First-principles data

Q: What does r2SCAN give for NaLiBa5CaN2 (space group Amm2) (remark: doubtful: it includes the strain energy of another functional's geometry)?
A: The ΔH_mix relative to NaLiBa6N2 (P-6m2) and NaLiCa6N2 (P-6m2) is 10.97 meV atom⁻¹.